DFT results

Crystal; Space group; Case; Functional; Remark; Result
C-type yttrium oxide; -; substitutional Sn on the Y site, on the Y site with 6 O neighbours at a mean 2.28 Å, net spin 0 μB at charge -1 and 1 μB at charge -2; HISS; "one charge is never the lowest (negative U); the host also self-traps holes; such values missed their lab check"; emission width at 0 K (hole capture at charge -2) 0.46 eV
C (carbon); Fd3̄m; substitutional S impurity adjacent to a H interstitial, net spin 1 μB at charge 0 and 0 μB at charge -1; hybrid DFT (HSE06); such values missed their lab check; emission width at 0 K (hole capture at charge -1) 0.35 eV
BN (boron nitride); F4̄3m; B monovacancy, net spin 1 μB at charge -2 and 0 μB at charge -3; HISS; such values missed their lab check; "emission width at 0 K (electron capture at charge -2) 0.71 eV; emission width at 0 K (hole capture at charge -3) 0.65 eV"
fluorite calcium fluoride; -; substitutional La on the Ca site, net spin 1 μB at charge 0 and 0 μB at charge -1, in a metastable form at charge 0; hybrid DFT (HSE06); such values missed their lab check; emission width at 0 K (hole capture at charge -1) 0.56 eV
4H-silicon carbide; -; substitutional As on the Si site adjacent to substitutional Cl on the C site, on the hexagonal site of C and the hexagonal site of Si, net spin 0 μB at charge 0 and 1 μB at charge -1; DFT (r2SCAN); "a lower electronic state was found; depends on the cell's size; one charge would lose its carrier to a band; such values missed their lab check"; emission width at 0 K (hole capture at charge -1) 0.37 eV
zinc-blende GaSb; F-43m; Ti on Ga's site, net spin 1 μB at charge 0 and 2 μB at charge -1; DFT (r2SCAN); such values missed their lab check; emission width at 0 K (hole capture at charge -1) 0.06 eV
rutile GeO2; P42/mnm; Zn on Ge's site, net spin 1 μB at charge -1 and 0 μB at charge -2; DD-r²SCAN; such values missed their lab check; "emission width at 0 K (electron capture at charge -1) 0.58 eV; emission width at 0 K (hole capture at charge -2) 0.54 eV"
Si (silicon); -; substitutional Ge impurity adjacent to a C interstitial, net spin 0 μB at charge 0 and 1 μB at charge -1; HISS; such values missed their lab check; emission width at 0 K (hole capture at charge -1) 0.17 eV
wurtzite GaN; P63mc; Be on Ga's site next to a vacancy of Ga, net spin 2 μB at charge 0 and 3 μB at charge -1; DFT (r2SCAN); "the same atoms are lower as another defect; may be a broken-symmetry spin state; the spin is unsure; such values missed their lab check"; emission width at 0 K (electron capture at charge 0) 0.32 eV
AlN (aluminum nitride); -; substitutional Hf on the Al site adjacent to a N monovacancy, net spin 0 μB at charge +2 and 1 μB at charge +1; hybrid DFT (HSE06); "the pair isn't bound at some charges; such values missed their lab check"; "emission width at 0 K (electron capture at charge +2) 0.50 eV; emission width at 0 K (hole capture at charge +1) 0.50 eV"
HfZrO₄ (HZO); Pc; substitutional Al on the Zr site adjacent to a H interstitial, net spin 1 μB at charge -1 and 0 μB at charge -2, in a metastable form at charge -2; hybrid DFT (HSE06); "one charge is never the lowest (negative U); the host also self-traps holes; such values missed their lab check"; emission width at 0 K (hole capture at charge -2) 0.50 eV
hexagonal lanthanum oxide; -; substitutional Cr on the La site, net spin 1 μB at charge +2 and 2 μB at charge +1; HISS; such values missed their lab check; emission width at 0 K (electron capture at charge +2) 0.56 eV
MgO (magnesium oxide); -; substitutional Tc on the Mg site, net spin 2 μB at charge +3 and 3 μB at charge +2; DD-r²SCAN; such values missed their lab check; emission width at 0 K (electron capture at charge +3) 0.76 eV
alpha-Al2O3; R-3c; Si on Al's site next to interstitial H, net spin 1 μB at charge -1 and 0 μB at charge -2, in a metastable form at charge -1; DD-r²SCAN; "it has rearranged away from the named sites; such values missed their lab check"; emission width at 0 K (hole capture at charge -2) 0.90 eV
rhombohedral LaAlO3; R-3c; Cr on Al's site, net spin 2 μB at charge +1 and 3 μB at charge 0; hybrid DFT (HSE06); such values missed their lab check; emission width at 0 K (electron capture at charge +1) 0.56 eV
beta-Si3N4; P63/m; C on Si's site next to C on Si's site, net spin 1 μB at charge -1 and 0 μB at charge -2, in a metastable form at charge -1; HISS; "one charge is never the lowest (negative U); such values missed their lab check"; "emission width at 0 K (electron capture at charge -1) 0.71 eV; emission width at 0 K (hole capture at charge -2) 0.67 eV"
baddeleyite (zirconia); -; substitutional Pd on the Zr site, net spin 0 μB at charge 0 and 1 μB at charge -1; DD-r²SCAN; such values missed their lab check; emission width at 0 K (electron capture at charge 0) 0.63 eV
zinc-blende GaP; F-43m; Sn on P's site, net spin 1 μB at charge 0 and 0 μB at charge -1; DD-r²SCAN; such values missed their lab check; "emission width at 0 K (electron capture at charge 0) 0.20 eV; emission width at 0 K (hole capture at charge -1) 0.14 eV"
β-Ga2O3; C2/m; C on O's site next to a vacancy of O, on the O site with 3 Ga neighbours at a mean 1.91 Å and the O site with 4 Ga neighbours at a mean 2.01 Å, net spin 1 μB at charge +1 and 0 μB at charge 0, in a metastable form at charge 0; HISS; "one charge is never the lowest (negative U); the host also self-traps holes; such values missed their lab check"; emission width at 0 K (hole capture at charge 0) 0.59 eV
zinc-blende InP; F-43m; Cr on In's site, net spin 2 μB at charge +1 and 3 μB at charge 0; hybrid DFT (HSE06); "may be a broken-symmetry spin state; such values missed their lab check"; emission width at 0 K (electron capture at charge +1) 0.15 eV
HfSiO₄ (hafnium silicate); I4₁/amd; substitutional Ge on the Hf site, net spin 1 μB at charge -1 and 0 μB at charge -2; HISS; "one charge is never the lowest (negative U); such values missed their lab check"; "emission width at 0 K (electron capture at charge -1) 0.66 eV; emission width at 0 K (hole capture at charge -2) 0.53 eV"
bixbyite scandium oxide; -; Sc monovacancy, on the Sc site with 6 O neighbours at a mean 2.12 Å, net spin 0 μB at charge +1 and 1 μB at charge 0; hybrid DFT (HSE06); "the spin is unsure; may be a broken-symmetry spin state; such values missed their lab check"; emission width at 0 K (electron capture at charge +1) 0.61 eV
bixbyite indium oxide; -; substitutional Ru on the In site, on the In site with 6 O neighbours at a mean 2.18 Å, net spin 3 μB at charge +2 and 2 μB at charge +1; HISS; "the host also self-traps holes; such values missed their lab check"; emission width at 0 K (hole capture at charge +1) 0.48 eV
m-hafnium oxide; -; substitutional N on the O site adjacent to an O monovacancy, on the O site with 3 Hf neighbours at a mean 2.08 Å and the O site with 3 Hf neighbours at a mean 2.08 Å, net spin 1 μB at charge +2 and 0 μB at charge +1, in a metastable form at charge +1; hybrid DFT (HSE06); "one charge is never the lowest (negative U); such values missed their lab check"; emission width at 0 K (electron capture at charge +2) 0.52 eV
alpha-quartz silica; P3₂21; substitutional Zr on the Si site adjacent to a H interstitial, net spin 0 μB at charge +1 and 1 μB at charge 0; DD-r²SCAN; "one charge is never the lowest (negative U); such values missed their lab check"; "emission width at 0 K (electron capture at charge +1) 0.60 eV; emission width at 0 K (hole capture at charge 0) 0.59 eV"
GaAs (gallium arsenide); -; substitutional Sn on the Ga site adjacent to a Ga monovacancy, net spin 1 μB at charge -1 and 0 μB at charge -2; DFT (r2SCAN); "depends on the cell's size; such values missed their lab check"; "emission width at 0 K (electron capture at charge -1) 0.11 eV; emission width at 0 K (hole capture at charge -2) 0.07 eV"
CdTe (cadmium telluride); -; substitutional Ni on the Cd site, net spin 2 μB at charge 0 and 1 μB at charge -1; DD-r²SCAN; such values missed their lab check; "emission width at 0 K (electron capture at charge 0) 0.10 eV; emission width at 0 K (hole capture at charge -1) 0.11 eV"
ZnSe (zinc selenide); -; substitutional As on the Se site, net spin 1 μB at charge 0 and 0 μB at charge -1; DD-r²SCAN; such values missed their lab check; emission width at 0 K (electron capture at charge 0) 0.25 eV